DFT results

Ga3Al3N4P2 (Cm) was studied in PET-OMat-S (machine-learned potential), where its G_VRH equals 71.58 GPa, its E_Hill equals 180.5 GPa, its Hill-averaged Poisson ratio equals 0.261 and its empirical Vickers hardness estimate equals 10.81 GPa. Ge5 S1 Te4 (Cm) was studied in PBE, where its orientationally averaged effective hole mass (harmonic average) equals 0.069 m_0.